DFT results

| crystal | symmetry | case | method | result |
|---|---|---|---|---|
| B1 PbS | - | interstitial gold atom | HSE06 | distance from the Au atom to its nearest neighbour, S (charge +1) 2.31 Å |
| zinc-blende ZnS | F-43m | Au on Zn's site | HSE06 | distance from the Au atom to its nearest neighbour, S (charge +1) 2.37 Å; displacement of the Au atom from the lattice site (charge +1) 0.24 Å; distance from the Au atom to its nearest neighbour, S (charge 0) 2.43 Å; displacement of the Au atom from the lattice site (charge 0) 0.08 Å; distance from the Au atom to its nearest neighbour, S (charge -1) 2.37 Å; displacement of the Au atom from the lattice site (charge -1) 0.40 Å |